{"compound": "Ta on W's site beside O on Se's site in free-standing monolayer 2H-WSe2", "method": "HSE", "remark": "not checked against measurements", "formation energy when neutral (from bcc Ta, O2 gas, bcc W and solid Se) [eV]": -2.38}
{"compound": "C_S–V_S complex with the vacancy across the layer in free-standing monolayer 2H-MoS2", "method": "rev-vdW-DF2", "remark": "a lower bound, as the guest's own compounds aren't counted; not checked against measurements", "formation energy of the defect in its neutral state, Mo-rich, with C from graphite [eV]": 2.76, "formation energy of the defect in its neutral state, S-rich, with C from graphite [eV]": 5.44}
{"compound": "Co interstitial within a freestanding 2H-WS2 monolayer", "method": "r²SCAN+rVV10", "remark": "the same atoms are lower as another defect; not checked against measurements", "neutral-defect formation energy with μ_Co from hcp Co [eV]": 5.69}
{"compound": "Hf_Te point defect in suspended monolayer 2H-MoTe2", "method": "r²SCAN+rVV10", "remark": "a lower bound, as the guest's own compounds aren't counted; not checked against measurements", "defect formation energy in the neutral charge state, Mo-rich limit, hcp Hf reference [eV]": 1.80, "defect formation energy in the neutral charge state, Te-rich limit, hcp Hf reference [eV]": 2.13}